Computed values

* InScO$_3$ (space group P6$_3$/mmc): SevenNet-0 (machine-learned potential) lowest zone-centre optic mode frequency (negative when imaginary) 66.93 cm^-1